Simulation summary

LaAgGa₂Al (space group I4̄m2) was studied in PET-OMat-S (machine-learned potential), where its elastic constant C44 equals 51.01 GPa, its νH equals 0.254, its aggregate compressional wave velocity VP equals 4.477 km/s, its shear sound speed (polycrystalline) equals 2.571 km/s and its θD from elastic constants equals 309.1 K.